antipolar orthorhombic Pbca ZrO2 with cation fractions of 3.12% yttrium and 3.12% tantalum, stress-free, one quasi-random Zr30YTaO64 cell | DFT-LDA (remark: not checked against measurements) | pseudocubic short-axis length: 4.990 Å | intermediate pseudocubic lattice parameter: 5.034 Å | long-axis lattice parameter of the pseudocubic cell: 5.212 Å